DFT results

With HSE06@PBE, we obtain for ZrLa4Si2O12 (R-3) (-0.8% biaxial strain in the (0001) plane) a calculated band gap of 6.2 eV.

Calculations on a sheet of ZrPtS4 (+2% uniaxial strain in its plane, at right angles to a shortest lattice vector, other dimensions held) with HSE06@PBE yield a calculated band gap of 1.6 eV.